Simulation summary

crystal; space group; system; method; remark; result
o-hafnium(IV) oxide; Pca2_1; interstitial Na (Na_{i}), using elemental reference phases for the atomic chemical potentials; rev-vdW-DF2 with HSE06 band edges; "a lower state may be missing; not checked against measurements"; "formation energy with the Fermi level at midgap 2.71 eV; defect charge state q (EF at midgap) 1 e"
product complex of the gas-phase protolysis Ir(MeCp)(chd) + HI → Ir(chd)I + MeCpH; -; "singlet; MeCpH: 1-methylcyclopentadiene, chd: 1,3-cyclohexadiene"; ωB97X-D3(BJ); -; "hydrogen–carbon distance for the bond that the reaction forms 1.10 angstrom; Mayer bond order (MBO) of the H–C bond created during the reaction 0.95"
Ga-P bond-breaking step in wet etching of GaP (modeled by the GaCl2(H2O)-PH2 cluster) by liquid water; -; 3 extra explicit H2O, pure water, hydrolysis reaction; ωB97M-V/SMD//B3LYP-D4; "this method missed its lab check; includes the metal's uptake of water; the metal may hold too few waters"; "Gibbs free energy of the reactant complex relative to the separated reactants at 25 °C -4.7 kJ/mol; G(TS1) − G(separated reactants) for H transfer at 25 °C 59.1 kJ/mol; ΔG(intermediate) vs. separated reactants (bond intact, no new ligand on the metal except H2O, 25 °C) 15.6 kJ/mol; Gibbs free energy of the product complex relative to the separated reactants at 25 °C -7.6 kJ/mol"
an O vacancy with added S near the interface of amorphous HfO2 on amorphous In2O3; -; 0.6 Å into the amorphous In2O3 from interface 1; HSE; "one site in one model; shallow levels aren't counted; the passivant doesn't stay bonded at the defect; includes a wider rearrangement of the stack"; "thermodynamically stable charge state with EF at the valence band maximum of amorphous In2O3 4 e; stable charge state at the CBM of amorphous In2O3 0.00 e"
polar orthorhombic zirconium(IV) oxide; -; As at the Zr position (AsZr); r²SCAN; -; "Bader charge on As for defect charge state q = +1 2.80 e; Bader charge on As for defect charge state q = -1 1.85 e"
AlH(Me-amd) adsorbed on Al/Co-terminated CoAl(110); -; Me-amd: N,N'-dimethylacetamidinate; RPBE//rev-vdW-DF2; the same calculation in rev-vdW-DF2 missed its lab check; E_form using solid Al and CH4, NH3 and H2 gases as references 2.67 eV
surface reaction IrF6* + Si* ⟶ IrF5* + SiF* on the Ir(211) slab; -; -; harmonic transition-state theory on optB88-vdW//rev-vdW-DF2; the same calculation in rev-vdW-DF2 missed its lab check on barriers; "log10 of the forward reaction rate per site in s⁻¹ at unit coverages and 200 °C 9.9; log10 of the forward reaction rate per site in s⁻¹ at unit coverages and 300 °C 10.4; log10 of the forward reaction rate per site in s⁻¹ at unit coverages and 400 °C 10.8; log10 of the backward rate constant in site⁻¹ s⁻¹ at 300 °C and unit coverages -13.5"
e + NiBr(NH2) → NH2 + NiBr+ + 2e (dissociative ionization, gas phase); -; -; r²SCAN-D4//ωB97X-D3(BJ); "not checked against measurements; a ground state's spin is unsure"; Eth (thermochemical, 0 K) 11.91 eV